Within HSE06, PmTiNbO6 (P312) (remark: 4f moments left out) is found to have a magnetic moment per atom of 0.00 μB per atom. Bi2O2Te (bismuth oxytelluride) (I4/mmm, no. 139) was studied in HSE06, where its theoretical smallest direct gap equals 1.66 eV and its theoretical band gap with SOC equals 0.06 eV. the (10-10) RbMo3S3 surface (P63/m, no. 176) was studied in PBEsol, where its E_surf equals 0.16 J m-2. Within r2SCANh, ordered Mg0.25Zn0.75O (Cm, no. 8) is found to have a magnetic moment per atom of 0.00 μB per atom. Rb2Sb4S7 (P21/c, no. 14) was studied in r2SCAN, where its magnetic moment per atom equals 0.00 μB per atom. Sc2SiS (I41/amd, no. 141) was studied in HSE06, where its magnetic moment per atom equals 0.00 μB per atom. the (10-11) ZrFe6Sn6 surface (P6/mmm, no. 191) was studied in r2SCAN, where its WF equals 4.39 eV. K2SnSe3 (P-1, no. 2) was studied in HSE06, where its mean atomic volume equals 34.9 Å³ per atom. Within r2SCAN, the (001) surface of PdAu (Pmma) is found to have an E_surf of 1.21 J m-2. ordered In1.75Ga0.25Se5 (Cm, no. 8) was studied in r2SCAN+rVV10, where its density equals 5.32 g/cc, its decomposition energy (negative if stable) equals 50 meV/atom and its cohesive energy E_c equals 3.14 eV atom⁻¹. Within r2SCAN+rVV10, In31HfTe16S32 (P1, no. 1) is found to have an E_f of -0.62 eV atom⁻¹. Bi2SeS2 (R-3m, no. 166) was studied in r2SCAN+D4, where its energy cost of exfoliation per unit area (ΔE_exf) equals 15.0 meV/Å^2 and its exfoliation energy excluding the vdW contribution equals 3.65 meV/Å^2. AgHg2AlTe4 (I-42m, no. 121) was studied in r2SCAN, where its G-modulus equals 15 GPa and its modulus of elasticity equals 41 GPa. RbAg3Al2 (Cmcm) was studied in BEEF-vdW, where its theoretical bandgap equals 0.00 eV. Within r2SCAN+U, BaNd2NiO5 (Immm, no. 71) (remark: 4f moments left out) is found to have a maximum local moment m_max of 1.62 μB, a magnetization of 0.00 T and an E(lowest non-FM order) − E(FM) of -52 meV per magnetic atom. Within r2SCAN, Ba3Ru2O9 (R-3m, no. 166) is found to have a G-modulus of 52 GPa and a modulus of elasticity of 133 GPa. Sr8Pt8Te9O47 (P1) (no spin) was studied in r2SCANh, where its density equals 6.67 g/cc. Within PET-MAD, the (10-10) Ta5Al3B surface (P63/mcm, no. 193) is found to have a machine learning force field (MLFF) energy of nondissociative H2O adsorption at MLFF-relaxed geometries of -0.72 eV. Within HSE06, ordered Bi2Se1.5S1.5 (Pmc21, no. 26) is found to have a theoretical smallest direct gap of 1.68 eV. Within r2SCAN+rVV10, Li2Sn2S3 (C2/m, no. 12) is found to have a mean atomic volume of 24.4 Å³ per atom. MgHg2ZnTe4 (I-4, no. 82) was studied in HSE06, where its theoretical smallest direct gap equals 1.33 eV. the (100) VMo4Ge3 surface (I4/mcm, no. 140) was studied in r2SCAN (remark: on (100), next to Mo), where its r2SCAN activation energy for dissociation of adsorbed NH3 equals 0.55 eV, its transition-state (TS) energy for NH3 splitting at the r2SCAN level equals -0.476 eV and its dissociative chemisorption energy of NH3 with fragments on neighbouring sites at the r²SCAN level equals -2.10 eV. Within r2SCAN, Tl3TaS4 (I-43m) is found to have a density of 6.59 g/cc, a decomposition energy (negative if stable) of -53 meV/atom and a cohesive energy E_c of 4.07 eV atom⁻¹. Within r2SCAN+rVV10, Cu2HgSnSe2S2 (C2, no. 5) is found to have a magnetic moment per atom of 0.00 μB per atom.